Calculations on TaNb3VN5 (P3m1) with TM yield a formation energy of -1.2 eV/atom.

Calculations on OsPd5 (Cmmm) with DFT-LDA (remark: doubtful: it includes the strain energy of another functional's geometry) yield a formation energy of 0.2 eV/atom.

Calculations on K2Li4BiSb (Pmm2) with HSE06 hybrid DFT yield a formation energy of -0.6 eV/atom.

Calculations on TiNi5Al4 (P4/mmm) with HSE06 hybrid DFT yield a density of states within about 0.2 eV of the Fermi level of 0.394 states/eV per atom.